At the PET-OMat-S (machine-learned potential) level, Ga6As5Sb [Cm] shows a B_0 of 54 GPa.
According to MACE-MPA-0 (machine-learned potential), Ge3SiO8 [P2/m] has a heat of formation of -2.02 eV per atom.